1. Fr$_2$CdSe$_2$ (Ibam), neutral vacancy on the cadmium sublattice ($\mathrm{V_{Cd}}$), calculated in a cell of 30 atoms: DFT-r2SCAN net spin magnetization integrated over the cell 2 Bohr magnetons, largest on-site spin moment 0.330 Bohr magnetons
2. chalcopyrite AgAlS2 (I-42d), Sb substituting for S, 1 in 16: DFT-r2SCAN net spin magnetization integrated over the cell 0.998 Bohr magnetons, largest on-site spin moment 0.253 Bohr magnetons
3. MgCeNi4 (F-43m), Fe substituting for Ni, 1 in 32: DFT-r2SCAN (remark: doubtful: the moment doesn't fit the electron count, so bands are partly filled on this k-mesh) net spin magnetization integrated over the cell 3.334 Bohr magnetons, largest on-site spin moment 2.805 Bohr magnetons
4. Y$_2$VAsO$_8$ (I$\bar{4}$m2), neutral vacancy on the yttrium sublattice ($\mathrm{v_{Y}}$) (site 1 of 2), calculated in a cell of 36 atoms: PBEsol+SOC net spin magnetization integrated over the cell 3 Bohr magnetons, largest on-site spin moment 0.400 Bohr magnetons, largest magnitude of the atomic orbital moment μ$_L$ 0.003 Bohr magnetons
5. spinel SnGe$_2$N$_4$, neutral vacancy on the germanium sublattice ($\mathrm{V_{Ge}}$), calculated in a cell of 28 atoms: TASK net spin magnetization integrated over the cell 4 Bohr magnetons, largest on-site spin moment 0.558 Bohr magnetons
6. Sc$_2$In$_3$AlN$_6$ (P31m), silicon dopant on a nitrogen site ($\mathrm{Si_{N}}$) (next to 3 In and 1 Sc), 1 in every 18 substituted: DFT-r2SCAN net spin magnetization integrated over the cell 0.995 Bohr magnetons, largest on-site spin moment 0.171 Bohr magnetons
7. AgCNS (Pnnm), selenium dopant on a nitrogen site ($\mathrm{Se_{N}}$), with 25% selenium: PBEsol+SOC net spin magnetization integrated over the cell 1 Bohr magnetons, largest on-site spin moment 0.322 Bohr magnetons, largest magnitude of the atomic orbital moment μ$_L$ 0.003 Bohr magnetons
8. K$_2$SiAs$_2$ (Ibam), selenium dopant on an arsenic site ($\mathrm{Se_{As}}$), 1 in every 12 substituted: r²SCAN+D3(BJ)-ATM net spin magnetization integrated over the cell 1 Bohr magnetons, largest on-site spin moment 0.240 Bohr magnetons
9. hafnium trisulfide (HfS$_3$) (P2$_1$/m), lutetium dopant on a hafnium site ($\mathrm{Lu_{Hf}}$), 1 in every 8 substituted: rVV10 (remark: doubtful) net spin magnetization integrated over the cell 0.219 Bohr magnetons, largest on-site spin moment 0.019 Bohr magnetons
10. In$_4$Ga$_3$PAs$_6$ (P1), neutral vacancy on the indium sublattice ($\mathrm{V_{In}}$) (site 1 of 4), calculated in a cell of 28 atoms: DFT-PBEsol (remark: doubtful) net spin magnetization integrated over the cell 0.312 Bohr magnetons, largest on-site spin moment 0.063 Bohr magnetons
11. petedunnite (CaZnSi2O6) (C2/c), Fe substituting for Si, 1 in 8: r²SCAN+rVV10 net spin magnetization integrated over the cell 4 Bohr magnetons, largest on-site spin moment 2.988 Bohr magnetons
12. MoPt$_7$N$_{16}$ (P1), closely spaced dopants: DFT-r2SCAN net spin magnetization integrated over the cell 2.019 Bohr magnetons
13. β-GaSe (P63/mmc), Ru substituting for Ga, 1 in 16: DD-PBE0 (remark: doubtful: the k-mesh, or the interpolation on it, may be too coarse) net spin magnetization integrated over the cell 0.500 Bohr magnetons, largest on-site spin moment 0.406 Bohr magnetons
14. Pb$_2$FeNbO$_6$ (I4/mmm), thallium dopant on a lead site ($\mathrm{Tl_{Pb}}$), 1 in every 6 substituted: DFT-r2SCAN (remark: not the ground state; doubtful) net spin magnetization integrated over the cell 14 Bohr magnetons
15. KAg2VO4 (I-42m), neutral V-on-Ag antisite, 32-atom cell: r²SCAN+rVV10 net spin magnetization integrated over the cell 3.926 Bohr magnetons, largest on-site spin moment 1.686 Bohr magnetons
16. MnCoO$_4$ (Imma), chromium dopant on a manganese site ($\mathrm{Cr_{Mn}}$), 1 in every 4 substituted: DFT-r2SCAN net spin magnetization integrated over the cell 15.01 Bohr magnetons, largest on-site spin moment 2.654 Bohr magnetons